Calculated properties

Crystal & Symmetry & Case & Functional & Calculated band gap [eV] & observed \\
\hline
TiSiO4 & F-43m & on the lattice of ZrSiO4 & HSE03 & 4.68 & - \\
InGaAlP$_{3}$ & Cm & +0.5% uniaxial strain along [010] & PBE0@PBE & 2.87 & - \\
gallium(III) sulfide & R-3c & - & DFT-HSE06 & 1.30 & Ga2S3 (Cc): band gap = 3.2 eV \\
SrSbBr & Fmmm & - & DFT-r2SCAN & 0.00 & - \\
Ni2InAl3 & Fmm2 & - & vdW-DF & 0.00 & - \\
ordered IrAuGa$_{1.5}$Al$_{1.5}$ & Pm & +0.8% uniaxial strain along [001] & DFT-PBE & 0.00 & - \\
Mo$_{3}$S$_{4}$Se$_{2}$ & P3m1 & - & SCAN & 0.00 & - \\
GaSc$_{3}$O$_{6}$ & R-3 & at 12 GPa & DFT-r2SCAN & 4.94 & - \\
HfSiN$_{2}$O & P2$_{1}$ & - & GW (G0W0@PBE) & 4.91 & - \\
ordered ZnS$_{0.4}$Se$_{0.4}$Te$_{0.2}$ & R3m & -0.8% biaxial strain in the (0001) plane & DFT-PBEsol & 0.27 & - \\
Ti$_{5}$C$_{2}$N$_{3}$ & I4/mmm & -0.5% biaxial strain in the (110) plane & DFT-PBEsol & 0.00 & - \\
HfSiC$_{2}$ & R3m & - & DFT-PBEsol & 1.19 & - \\
alpha-cadmium sulfate & - & -4.5% uniaxial strain along [001], other dimensions held & PBE0@PBE & 5.84 & - \\
HgNiCl4 & - & sheet & DFT-PBEsol & 1.16 & - \\
hafnium silicate & P-4m2 & - & DFT-PBE & 2.34 & HfSiO4 (amorphous): band gap = 6.0 eV \\
SnSiC2 & P63mc & on the lattice of PbSiC2 & DFT-r2SCAN & 1.82 & - \\